Simulation summary

| Crystal | System | Functional | Remark | Energy of the molecule beside the bond before it reacts (relative to the free gas and the empty glass) [eV] |
|---|---|---|---|---|
| hydrogenated amorphous silicon carbonitride (SiCN:H) with 39% H (modelled as Si36N22C28H54) | reaction Si-H + HBr → Si-Br + H2 of one molecule with one Si-H bond, at one 1.49 Å bond picked for a low product, with the attacked Si bonded to 1 H and 3 N, and the leaving H to 1 Si | r2SCAN on r2SCAN+rVV10 geometries | not checked against measurements; the glass is a bond-switching model | 0.54 |
| fluorinated silica glass (SiOF) at 7 at.% F (simulated as Si36F8O68) | reaction Si-F + HCl → Si-Cl + HF of one molecule with one Si-F bond, F bound to 1 Si is displaced from Si with 1 F and 3 O ligands, at a single representative 1.57 Å bond | r2SCAN+rVV10 | not checked against measurements; the glass is a bond-switching model | -0.42 |
| amorphous SiO2 with one OH group to six Si (modelled as Si36O75H6) | reaction Si-O + NH3 → Si-NH2 + H-O of one molecule with one Si-O bond, at one 1.62 Å bond picked as typical, with the attacked Si bonded to 4 O, and the leaving O to 2 Si at an angle of 137° to the bond | PBE0-D3(BJ) on r2SCAN+rVV10 geometries | not checked against measurements; the glass is a bond-switching model | -0.14 |
| amorphous Si44O66 (SiOₓ, x = 1.5) | reaction Si-Si + HF → Si-F + H-Si of one molecule with one Si-Si bond, at one 2.42 Å Si–Si bond selected for a low-lying TS, attacked centre linked to 2 O and 2 Si, leaving centre to 2 O and 2 Si with its back bonds at 101°, 105° and 125° to that bond | PBE0-D3(BJ) on r2SCAN+rVV10 geometries | not checked against measurements; the glass is a bond-switching model | -0.34 |